Calculated properties

Compound; Symmetry; System; Theory; Remark; Formation energy [eV]
tetragonal RaSr2F6; I4/mmm; neutral missing radium atom (v_Ra), supercell size: 36 atoms, reference: pure elements; rMS-RPBEl; doubtful: it includes the strain energy of another functional's geometry; 12.4
orthorhombic CrCoB; Fmmm; neutral missing chromium atom (v_Cr), supercell size: 36 atoms, reference: pure elements; r²SCAN; doubtful; 0.7
tetragonal Sr2Zr2Sb2OF2; I4/mmm; neutral missing strontium atom (v_Sr), supercell size: 36 atoms, reference: pure elements; optB88-vdW; doubtful: it includes the strain energy of another functional's geometry; 4.3
Ba2Bi2O2Te3; C2/m; neutral Te interstitial, 27-atom cell, from the pure elements; r2SCAN+SOC; doubtful: it includes the strain energy of another functional's geometry; 2.1
SnTiF6; C2/c; neutral H interstitial, 48-atom cell, from the pure elements; r2SCAN+D3(BJ); -; 1.0
orthorhombic Ta3MoSi2; Fmm2; neutral missing tantalum atom (v_Ta) (next to 3 Mo, 4 Si and 8 Ta), supercell size: 36 atoms, reference: pure elements; r²SCAN; -; 3.4
rhodium; -; neutral hydrogen interstitial (H_i), supercell size: 27 atoms, reference: pure elements; LDA; doubtful: it includes the strain energy of another functional's geometry; -0.3
tetragonal MgY2ScC; P4/mmm; neutral magnesium antisite on the scandium site (Mg_Sc), supercell size: 40 atoms, reference: pure elements; r²SCAN; -; 0.9
monoclinic Bi5Sb7; Cm; neutral missing antimony atom (v_Sb) (site 1 of 5), 36-atom simulation cell, Bi-rich chemical potentials; MS0; doubtful: it includes the strain energy of another functional's geometry; 1.4
orthorhombic HfTiSe4; Imma; neutral native selenium interstitial (Se_i), supercell size: 24 atoms, reference: pure elements; SevenNet-l3i5 (machine-learned potential); -; 1.4
rhombohedral V3Cr2Al2; R-3m; neutral missing chromium atom (Va_Cr), supercell size: 28 atoms, reference: pure elements; r²SCAN; doubtful: it includes the strain energy of another functional's geometry; 2.0
tetragonal Ta5NbRh2; P-4m2; neutral missing tantalum atom (v_Ta) (site 1 of 2), supercell size: 32 atoms, reference: pure elements; r²SCAN; -; 3.4
Ga5N2As3; C2; neutral N vacancy, 30-atom cell, from the pure elements; r²SCAN; -; 2.3
monoclinic ScHf2Co4Si4; C2/m; neutral scandium antisite on the hafnium site (Sc_Hf), supercell size: 33 atoms, reference: pure elements; PBEsol; doubtful: it relaxed to a cell whose proportions differ from the given one's by over 8%; 0.2
monoclinic PbBiO2F; P2_1/m; neutral missing fluorine atom (v_F), supercell size: 30 atoms, reference: pure elements; LDA; doubtful: it includes the strain energy of another functional's geometry; 4.6
tetragonal V7Ir; I4/mmm; neutral vanadium antisite on the iridium site, 32-atom simulation cell, V-rich chemical potentials; r2SCAN+rVV10+SOC; doubtful: it includes the strain energy of another functional's geometry; -0.1
Cd5Zn3S8; P3m1; neutral Cd vacancy (site 4 of 5), 48-atom cell, from the pure elements; PBEsol; -; 3.8
monoclinic Sr3In8Sn3; C2/m; neutral missing tin atom (v_Sn) (12-fold site), supercell size: 28 atoms, reference: pure elements; SOGGA; doubtful: it includes the strain energy of another functional's geometry; 0.9
triclinic HfZrTiPdNi3As4; P1; neutral missing nickel atom (v_Ni) (4-fold site), supercell size: 33 atoms, reference: pure elements; LDA; doubtful: it includes the strain energy of another functional's geometry; 1.3
orthorhombic SnGe6Si; Amm2; neutral germanium antisite on the silicon site (Ge_Si), supercell size: 32 atoms, reference: pure elements; r²SCAN; -; -0.1
trigonal Ta2W2S3Se5; P3m1; neutral missing selenium atom (v_Se) (site 1 of 5), supercell size: 48 atoms, reference: pure elements; optB88-vdW; doubtful: it includes the strain energy of another functional's geometry; 3.2
tetragonal Ti3NbRu4; P4/mmm; neutral boron interstitial (B_i), supercell size: 32 atoms, reference: pure elements; r2SCAN+SOC; doubtful; 0.6
monoclinic Ba2SrPbSe4; P2/m; neutral strontium antisite on the barium site (Sr_Ba) (site 1 of 2), supercell size: 32 atoms, reference: pure elements; r²SCAN; -; 0.0
rhombohedral Pt2NiSi4; R-3m; neutral missing silicon atom (v_Si) (9-fold site), supercell size: 28 atoms, reference: pure elements; r2SCAN+SOC; -; 1.7